Computed values

orthorhombic CrP4 (space group Immm, No. 71) by HSE06 (remark: doubtful: it relaxed to a cell whose proportions differ from the given one's by over 8%) -> mean density of states in a window of roughly ±0.4 eV centred on EF 0.193 states/eV per atom, spin polarization near the Fermi level 1.97 %, highest Γ-point phonon frequency of the simulation cell 484.7 cm^-1, highest spin moment of any atom 2.885 Bohr magnetons
tetragonal Li2HfZn2In (space group I4/mmm, No. 139) by optB86b-vdW -> mean density of states in a window of roughly ±0.4 eV centred on EF 0.434 states/eV per atom
Ag2Au4In (space group Cm) by r²SCAN+SOC -> mean density of states in a window of roughly ±0.4 eV centred on EF 0.273 states/eV per atom, ΔE_mix vs. C2/m Ag6In and C2/m Au6In -52.56 meV atom⁻¹
monoclinic La4NiPt3Si4 (space group C2, No. 5) by PBEsol -> mean density of states in a window of roughly ±0.4 eV centred on EF 0.705 states/eV per atom, shear modulus (VRH average) 36.91 GPa, aggregate Young's modulus Y (VRH) 99.90 GPa, highest Γ-point phonon frequency of the simulation cell 341.4 cm^-1, ΔE_mix vs. I41md LaNiSi and I41md LaPtSi -0.043 meV atom⁻¹, Poisson's ratio (Hill) 0.353
PdCuIn2 (space group P-3m1) by PBEsol -> mean density of states in a window of roughly ±0.4 eV centred on EF 0.419 states/eV per atom, highest Γ-point phonon frequency of the simulation cell 227.7 cm^-1
tetragonal La2YInN (space group P4/mmm, No. 123) by HSEsol -> mean density of states in a window of roughly ±0.4 eV centred on EF 0.347 states/eV per atom
monoclinic Sc6As2PS3 (space group C2/m, No. 12) by LDA -> mean density of states in a window of roughly ±0.4 eV centred on EF 0.378 states/eV per atom
tetragonal Mo6Mn4CoPd (space group I4/mmm, No. 139) by r2SCAN -> mean density of states in a window of roughly ±0.4 eV centred on EF 0.812 states/eV per atom
HfMoSn2S8 (space group C2/m), -0.75% biaxial strain in the (010) plane by HSE06 -> mean density of states in a window of roughly ±0.4 eV centred on EF 0.232 states/eV per atom, elastic strain energy 0.846 meV atom⁻¹, direction-averaged in-plane stress σip (positive for tension) -0.748 GPa
Ca3MgSc2Ag6 (space group I4mm) by PBEsol -> mean density of states in a window of roughly ±0.4 eV centred on EF 0.661 states/eV per atom, highest Γ-point phonon frequency of the simulation cell 216.0 cm^-1, ΔE_mix vs. P4/mmm Ca2ScAg3 and P4/mmm Mg2ScAg3 10.68 meV atom⁻¹
Zr4SnGe (space group Imma) by LDA -> mean density of states in a window of roughly ±0.4 eV centred on EF 0.791 states/eV per atom
tetragonal Rb2TaF4 (space group I4/mmm, No. 139), in the unit cell of Rb2VF4 by r2SCAN -> mean density of states in a window of roughly ±0.4 eV centred on EF 0.635 states/eV per atom, highest Γ-point phonon frequency of the simulation cell 558.4 cm^-1
tetragonal MnRh2Sn (space group I4/mmm, No. 139) by rev-vdW-DF2 -> mean density of states in a window of roughly ±0.4 eV centred on EF 0.350 states/eV per atom, highest spin moment of any atom 3.636 Bohr magnetons
cubic Cr3PtN (space group Pm-3m, No. 221) by HSE06 -> mean density of states in a window of roughly ±0.4 eV centred on EF 0.592 states/eV per atom, highest Γ-point phonon frequency of the simulation cell 723.2 cm^-1
LaMn2Ge2N (space group Cmmm), +2% biaxial strain in the (001) plane, other dimensions held by HSE03 -> mean density of states in a window of roughly ±0.4 eV centred on EF 0.415 states/eV per atom, highest spin moment of any atom 3.898 Bohr magnetons, elastic strain energy 7.955 meV atom⁻¹, direction-averaged in-plane stress σip (positive for tension) 3.581 GPa
Ba4AlGaTe8 (space group Pm) by r2SCAN -> mean density of states in a window of roughly ±0.4 eV centred on EF 0.082 states/eV per atom, highest Γ-point phonon frequency of the simulation cell 333.2 cm^-1, ΔE_mix vs. P21/m Ba2AlTe4 and P21/m Ba2GaTe4 0.033 meV atom⁻¹